crystal	symmetry	method	permittivity at 633 nm (ε1)	permittivity at 633 nm (ε2)
WNi<sub>9</sub>Ge<sub>2</sub>	P4/mmm	DFT-r2SCAN	-9.0	29
Ba2PdPtZn6	Fm-3m	DFT-r2SCAN	8.9	13
RhInGa	P-62m	DFT-r2SCAN	-8.7	18
ScGa	P4/mmm	DFT-r2SCAN	4.4	16
Sc6WBi2	P-62m	DFT-r2SCAN	-2.5	21
Y2Co2IrB6	Cmmm	DFT-r2SCAN	3.8	23
Rh<sub>2</sub>PtIn<sub>3</sub>	P-3m1	DFT-r2SCAN	-1.3	12
Au2GaAl	R3m	DFT-r2SCAN	-25	20
La<sub>2</sub>NiSi	R3m	DFT-r2SCAN	3.9	16
Heusler Pd2TiAl	Fm-3m	DFT-r2SCAN	1.9	15
Zr4AuGaN2	P-6m2	DFT-r2SCAN	-2.2	20
Ba<sub>2</sub>PtGa<sub>3</sub>	Fmmm	DFT-r2SCAN	-8.4	10
Ca<sub>2</sub>Zn<sub>3</sub>In	Cm	DFT-r2SCAN	-11	24
Sc<sub>5</sub>Cu<sub>2</sub>	C2/c	DFT-r2SCAN	-2.0	18
HfNb<sub>2</sub>C<sub>3</sub>	P-3m1	DFT-r2SCAN	-0.58	8.6
Na<sub>2</sub>Hf<sub>2</sub>ZrS<sub>6</sub>	C2/m	DFT-r2SCAN	3.9	0.38